First-principles data

full-Heusler Co₂FeSi, under +5.4% shear between [001] and [110] by PBEsol+SOC -> calculated VBM–CBM gap 0.00 eV